Calculations on LiGdHg₇Zn₇Se₈S₈ (Cm) with r2SCAN+rVV10 yield a formation enthalpy of -0.7 eV/atom. Calculations on NaCl-type magnesium telluride with r2SCAN meta-GGA yield an electronic part of the relative permittivity at the r²SCAN level of 7.50. With HSE06 hybrid DFT, we obtain for K₁₆Sr₂Mg₉NF₃₅ (Imm2) a theoretical band gap of 3.2 eV. With r2SCAN meta-GGA, we obtain for Mg₂Co₅SiB₂ (P4/mbm) a shear elastic modulus of 133 GPa and a Young's modulus of 329 GPa.